Simulation summary

wurtzite InP, (10-10)-oriented surface, film thickness 7.3 Å
functional: DFT-PBE
ionization potential: 5.22 eV
experiment: InP (F-43m): ionisation energy = 5.75 eV